First-principles data

An O atom (neighbours Zn at 1.86 Å (which has 4 O), Zn at 1.91 Å (5 O), In at 2.04 Å (5 O); H at 2.17 Å; 2.16 Å from the defect) at an O vacancy with one H 2.5 Å away (charge -1; as H on metal; the missing O was bonded to 1 In and 3 Zn; the metals nearest to the vacant site are Zn at 1.5 Å, Zn at 1.7 Å, In at 2.1 Å, Zn at 2.1 Å and Zn at 3.1 Å) in amorphous In-Zn-O with In:Zn = 1:3 was studied in LAK on r2SCAN geometries (remark: such values missed their lab check; a learned potential made the glass; it may ionize in a larger cell; metals trap two of the electrons, and in HSE06 such forms are almost never as stable as charge +1), where its ¹⁷O quadrupolar coupling constant C_Q equals 4.31 MHz and its quadrupolar asymmetry parameter η_Q equals 0.37.